Simulation summary

compound	space group	system	theory	remark	result
a-Si₃N₄ with 4.3 NH₂/nm² and 4.3 NH/nm²	-	bis(ethylcyclopentadienyl)ruthenium adsorbed on a full inhibitor layer of butyltrihydroxysilane (bound by Si(nBu)(OH)3 + NH2* → SiC4H11O3* + NH3; 3.4 per nm²), less one molecule per cell,, surface cell area 1.16 nm²	transition-state theory on HSE06-D3(BJ)//r²SCAN+rVV10	not checked against measurements; one patch of a glass that a learned potential made; the reference layer relaxed to a lower form; the slab has a lower form; with estimated vibrations	Arrhenius E_des for intact molecular desorption at 250 °C 1.17 eV; log10 of the molecular desorption rate constant in s⁻¹ at 150 °C 4.2; log10 of the molecular desorption rate constant in s⁻¹ at 250 °C 6.9; log10 of the molecular desorption rate constant in s⁻¹ at 350 °C 8.7
reaction of [Y(H₂O)₈]³⁺ with NH₃ in water to yield [Y(NH₃)(H₂O)₇]³⁺ and H₂O	-	-	DLPNO-CCSD(T)/CBS//B3LYP-D4 plus ωB97M-V/SMD solvation with no outer waters	the same calculation in ωB97M-V/SMD missed its lab check; the method's mean absolute error on like measurements is 9.5 log units	log K for binding at 25 °C 1.6
SiH decomposition (SiH* → H* + Si*) over O-modified Mo(110) with 10.7 O adatoms per nm²	-	supercell area of 1.12 nm²	harmonic transition-state theory on rev-vdW-DF2	this method missed its lab check on clean surfaces' barriers; the layer has a lower arrangement that the search missed; the barrier may be far too high, as the path may not begin at the reactant's lowest pose; the layer rearranges into a higher form than its reference, and a lower one may exist; the saddle is mainly another motion than the bond's breaking	log10 k_f(200 °C) in s⁻¹ 7.8; log10 k_f(300 °C) in s⁻¹ 8.7; log10 k_f(400 °C) in s⁻¹ 9.4
the gas-phase ion-pair formation e⁻ + Rh(allyl)(CO) → Rh(CO)⁻ + allyl⁺ + e⁻	-	-	PBE0-D3(BJ)//ωB97X-D3(BJ)	not checked against measurements	0 K thermochemical limit for the reaction 9.82 eV
gas-phase formation of InH(CH₃)₂ and Si(CH₃)₄ from In(CH₃)₃ and SiH(CH₃)₃ via ligand exchange	-	-	ωB97M-V//ωB97X-D3(BJ)	not checked against measurements	ΔH_rxn at 298 K -28.5 kJ/mol; Gibbs free energy change for the reaction at 100 °C and 1 bar -19.2 kJ/mol; Gibbs free energy change for the reaction at 200 °C and 1 bar -17.5 kJ/mol; Gibbs free energy change for the reaction at 300 °C and 1 bar -15.9 kJ/mol; Gibbs free energy change for the reaction at 400 °C and 1 bar -14.4 kJ/mol
dissociation of adsorbed Al(C₂H₅)I₂ into Al(C₂H₅)I* and I* on Al-terminated θ-CuAl₂(001)	-	-	r²SCAN+rVV10//rev-vdW-DF2	this method puts whole depositions too far uphill	ΔE_r (each adsorbed species calculated separately) -0.10 eV
a-InGaZnO₄ model prepared by cooling at 270 K/ps	-	O atom (bonded to 1 In, 1 Ga and 1 Zn; 2.82 Å from the defect) at an O vacancy (charge 0; the missing O was bonded to 2 In and 1 Zn; nearest metals Zn at 1.7 Å, In at 1.9 Å, In at 2.4 Å, Zn at 2.9 Å and Zn at 3.1 Å)	HSE06 on r²SCAN geometries	such values missed their lab check; a learned potential made the glass	nuclear quadrupole coupling constant C_Q of ¹⁷O 5.46 MHz
gaseous HfHCl3	-	name: trichlorohydridohafnium	binary-encounter-Bethe (BEB) theory on Hartree-Fock orbitals with an ωB97M-V threshold	not checked against measurements; Hartree-Fock's electronic state may differ from DFT's	total electron-impact ionization cross section at 12 eV 0.0272 Å²; total electron-impact ionization cross section at 15 eV 1.14 Å²; total electron-impact ionization cross section at 20 eV 4.61 Å²; total electron-impact ionization cross section at 30 eV 8.91 Å²; total electron-impact ionization cross section at 50 eV 12.2 Å²; total electron-impact ionization cross section at 70 eV 12.9 Å²
sapphire (Al₂O₃)	-	defect pair of H in an interstitial position and H in an interstitial position, charge state +2	r2SCAN meta-GGA	such values missed their lab check	O 1s XPS binding energy shift from the pristine host (initial-state approximation, one atom 1.5 Å away from the defect center) 1.34 eV; O 1s XPS binding energy shift from the pristine host (initial-state approximation, one atom 1.9 Å away from the defect center) 1.20 eV; O 1s XPS binding energy shift from the pristine host (initial-state approximation, one atom 2.0 Å away from the defect center) 2.18 eV; initial-state O 1s core-level binding-energy shift relative to the perfect crystal (single atom 2.1 Å from the defect center, lower value of the 2 inequivalent sites at that distance) 0.90 eV; initial-state chemical shift of the oxygen 1s binding energy, referenced to the perfect lattice, for the atom with the higher value of 2 distinct kinds lying 2.1 Å from the centre of the defect 2.09 eV; O 1s XPS binding energy shift from the pristine host (initial-state approximation, one atom 2.4 Å away from the defect center) -0.35 eV
aqueous Si-C hydrolysis of low-k OSG (cluster model SiF₃-CH₃)	-	microsolvated by 3 additional waters, in pure water, associative channel	ωB97M-V/SMD//B3LYP-D4	this method missed its lab check	ΔG of the reactant complex vs. separated reactants (25 °C) 22.9 kJ/mol; ΔG_TS1 relative to the sum of the isolated reactants (Si–O bond making, T = 25 °C) 32.7 kJ/mol; free energy of the adduct intermediate relative to the isolated reactants at 25 °C 29.6 kJ/mol; ΔG‡ of TS2 for Si–C cleavage with 2 H transfers at 25 °C, measured from the separated reactants 152.8 kJ/mol; G_rel of the product complex (25 °C, reference: infinitely separated reactants) -55.6 kJ/mol
hydroxylated α-cristobalite SiO₂(101) (4.9 OH/nm², single silanols)	-	etch step (*O)2SiF2 + CH2F2(g) → (*O)SiF3 + *OCH2F (CH2F2 breaking the Si-O back bond; once the site has reacted with 1 HF), cell area 1.63 nm²	HSE06-D3(BJ)//r²SCAN+rVV10 with a ωB97M-V cluster correction	not checked against measurements	energy change on adsorption of the intact reactant (negative if bound) -0.32 eV; product energy minus the sum of the isolated reactant energies -0.06 eV
Ru_i in amorphous MgSiO₃	-	charge state q = 0, arithmetic mean over cells	PBEsol on r²SCAN geometries	not checked against measurements; a learned potential made the glass; a lower path may be missing	activation barrier for moving 10 Å from the ground-state site 1.50 eV
a-In–Ga–Zn–O with cation ratio In:Ga:Zn = 5:1:3	-	11 non-hydroxyl O atoms (those within 4 Å of the defect) at interstitial H (charge -1; as a hydroxyl; nearest metals Zn at 2.4 Å, Zn at 2.5 Å, In at 2.5 Å, In at 2.9 Å and In at 3.3 Å)	r2SCAN meta-GGA	not checked against measurements; a learned potential made the glass; it may ionize in a larger cell; metals trap two of the electrons, and in HSE06 such forms are almost never as stable as charge +1; includes a lasting rearrangement of the glass; without the cell's charged background, about 0.2 eV higher per unit of positive charge	average initial-state O 1s core-level binding energy shift relative to the same atoms in the defect-free structure -0.09 eV
gas-phase dissociative electron attachment e⁻ + 1-C4F8 → CF3CFCFCF2⁻ + F	-	parent molecule: octafluoro-1-butene	ωB97M-V//ωB97X-D3(BJ)	not checked against measurements	0 K thermochemical limit for the reaction 2.45 eV
indium-doped wurtzite GaN (33.3% of cation sites)	-	(0001) growth plane, -1% biaxial strain, disorder represented by a single quasi-random Ga₃₂In₁₆N₄₈ supercell	GGA-PBEsol	not checked against measurements	a lattice parameter 3.266 Å; cell parameter c 5.391 Å
slab model of the orthorhombic Pca21 Hf₀.₅Zr₀.₅O₂ (100) surface (free-standing, 6 cation layers)	-	c-axis polarization, alternating hafnium and zirconium planes, H₂O uptake of 3 per 26 Å² per side	r²SCAN on r²SCAN+rVV10 geometries	not checked against measurements	E_rel w.r.t. monoclinic P21/c bulk and H₂O(g) at 0 K -79.8 meV per cation; ΔE_bulk of the parent phase relative to the m-phase (P21/c) 54.6 meV per cation
chlorine–lanthanum neutral-atom pair in isolation	-	for the lowest state found, signed by the polarity of the lanthanum end	scalar-relativistic r²SCAN	-	dipole moment at a separation of 0.25 Å -0.33 D; dipole moment at a separation of 0.3 Å -4.91 D; dipole moment at a separation of 0.35 Å -0.93 D; dipole moment at a separation of 0.4 Å -3.58 D; dipole moment at a separation of 0.45 Å -4.47 D; dipole moment at a separation of 0.5 Å -4.72 D
surface reaction Ta(CH₃)(NH₂)Cl₂(a) → Ta(CH₃)(NH)Cl₂(a) + H(a) on the N termination of ε-TaN(101̄1)	-	-	harmonic transition-state theory on RPBE//rev-vdW-DF2	-	log10 k_f(200 °C) in s⁻¹ 3.1; log10 k_f(300 °C) in s⁻¹ 4.8; log10 k_f(400 °C) in s⁻¹ 6.0; common logarithm of the rate constant of the back reaction in s⁻¹ per site, at 300 °C and unit coverages -9.1
brookite TiO2 with 3 Si for Ti in 8 formula units	-	one quasi-random cell, stress-free, space group P1	HSE06 on r²SCAN+rVV10 geometries	not checked against measurements; the brookite cell's phonons weren't tested	theoretical E_g 4.0 eV
LiRhAl₂	#225	r2SCAN-optimized geometry	HSE06 hybrid DFT	-	ρ₀λ product (constant mean free path approximation) 8.34 ×10⁻¹⁶ Ω m²
half-Heusler MgCuBi	#216	r2SCAN-optimized geometry	PBEsol + Boltzmann transport with a constant mean free path	the same calculation in r2SCAN missed its lab check	apparent carrier density 1/(e·abs(⟨R_H⟩)) at 295 K 5.84 ×10²² cm⁻³; Hall mobility per nanometre of carrier mean free path (T = 295 K) 0.394 cm²/(V s)
C₂H₆ adsorbed on hydroxylated monoclinic HfO₂(1̄11) with 2.3 × 10¹⁴ terminal and 2.3 × 10¹⁴ bridging OH per cm²	-	not dissociated, surface concentration 0.76E14 cm-2	r²SCAN+rVV10	-	net atoms-in-molecules (Bader) charge on the adsorbate 0.00 e; shift in the local vacuum level above the surface upon adsorption -0.12 eV
monoclinic ZrO₂	-	Rh-on-Zr substitution, N↑ − N↓ equivalent to 2 μB at q = +1 and 1 μB at q = 0	HSE06 hybrid DFT	such energies were too low in their lab check	vertical luminescence energy for conduction-band electron capture, initial defect charge +1 3.37 eV; vertical photoionization energy for electron emission from charge state 0 5.03 eV
a-In–Ga–Zn–O with cation ratio In:Ga:Zn = 5:1:6	-	O atom (bonded to 3 In and 1 Zn; to 4 In and 1 Zn without the defect; 3.54 Å from the defect) at an O vacancy (charge 0; the missing O was bonded to 4 In; nearest metals In at 1.5 Å, In at 2.1 Å, In at 2.2 Å, In at 2.6 Å and Zn at 3.7 Å)	HSE06 on r²SCAN geometries	such values missed their lab check; a learned potential made the glass	nuclear quadrupole coupling constant C_Q of ¹⁷O 1.92 MHz
acid ionization C₃H₈NO₃⁺(aq) ⇌ H⁺(aq) + C₃H₇NO₃(aq)	-	ligand, in any protonation state: L-serinate	ωB97M-V/SMD//B3LYP-D4 with 12 explicit outer waters	the method's mean absolute error on like measurements is 1.1 log units	acidity constant pK_a at 25 °C 2.8; standard Gibbs energy of reaction (Δ_rG°) at 25 °C 15.9 kJ/mol
an isolated pair of neutral C and Cd atoms	-	lowest electronic state found, relative to the separate atoms	scalar-relativistic PBE0	not checked against measurements	interatomic potential energy U(r) at r = 0.45 Å 821.5 eV; interatomic potential energy U(r) at r = 0.5 Å 616.1 eV; interatomic potential energy U(r) at r = 0.6 Å 346.2 eV; interatomic potential energy U(r) at r = 0.7 Å 197.1 eV; interatomic potential energy U(r) at r = 0.8 Å 116.3 eV; interatomic potential energy U(r) at r = 0.9 Å 71.28 eV
wurtzite GaN	#186	Sr-on-Ga substitution, N↑ − N↓ equivalent to 2 μB at q = +1 and 1 μB at q = 0	HSE06 hybrid DFT	from an extrapolated curve; such values missed their lab check	E_rel (q = +1, from the q = 0 geometry) 0.54 eV; HR factor, q = +1, starting at the q = 0 geometry 16
N on O's site in amorphous In-Ga-Zn oxide (In:Ga:Zn = 2:1:1)	-	at an O site originally bonded to In at 2.10 Å, In at 2.17 Å, In at 2.19 Å, In at 2.38 Å	r2SCAN meta-GGA	a learned potential made the glass; not checked against measurements, and a related check on crystals missed; one site in one model; includes a lasting rearrangement of the glass	(-1/+1) level relative to the valence band maximum 0.54 eV
GeF₃-H + H₂O₂ reaction (Ge–H oxidation, aqueous)	-	explicit solvation by 3 extra waters, 1 molar etchant, oxidation in more than one elementary step	PBE0-D3(BJ)/SMD//B3LYP-D4	this method missed its lab check	ΔG of the reactant complex vs. separated reactants (25 °C) 32.9 kJ/mol; Gibbs energy of the first transition state relative to the separated reactants (2 Ge-O bonds form, 25 °C) 52.5 kJ/mol; Gibbs free energy at 25 °C of adduct intermediate Int1 referenced to the infinitely separated reactants 16.3 kJ/mol; G(INT2, adduct) − G(separated reactants) at 25 °C 39.7 kJ/mol; Gibbs energy of the third transition state relative to the separated reactants (H-O forms, Ge-H breaks and O-O breaks, 25 °C) 100.5 kJ/mol; G_rel of the product complex (25 °C, reference: infinitely separated reactants) -375.3 kJ/mol
sublimation Ga2(C2H7N2)2(Me)4(s) → Ga2(C2H7N2)2(Me)4(g) (C2H7N2 has SMILES CN(C)[NH-])	-	molecular crystal, space group P1̄, Z = 1 in the primitive cell	rev-vdW-DF2	this method missed its lab check on differences between like compounds	zero-point energy change on sublimation -4.9 kJ/mol
Pca2_1 Hf₀.₅Zr₀.₅O₂:(Al,Ga) with 6.25% Al and 6.25% Ga on the cation sublattice and 3.12% charge-compensating V_O on the O sublattice	-	unstressed, disorder represented by a single Hf₁₄Zr₁₄Al₂Ga₂O₆₂ quasirandom cell	GGA-PBEsol	not checked against measurements; the polar phase is strongly distorted	B_VRH 184 GPa; G_H 77 GPa
gas-phase reaction Mo(OMe)6 + NH3 → Mo(NH2)(OMe)5 + MeOH	-	-	CCSD(T)//PBE0-D3(BJ)	not checked against measurements	enthalpy of reaction at 298 K 44.8 kJ/mol